First-principles data

formula & system & method & remark & Fermi level above the amorphous In$_{2}$O$_{3}$ VBM at which charge states +1 and 0 have equal formation energy [eV] & Fermi level above the amorphous In$_{2}$O$_{3}$ VBM at which charge states +1 and -1 have equal formation energy [eV] \\
\hline
interstitial H near the interface of amorphous HfO2 on amorphous In2O3 & 5.4 Å into the amorphous HfO2 from interface 2, bonded to 1 O at charge +1, bonded to 2 Hf at charge -1 & TASK & one site in one model; one charge is only metastable; the same calculation in HSE06 missed its lab check & 4.98 & 2.92 \\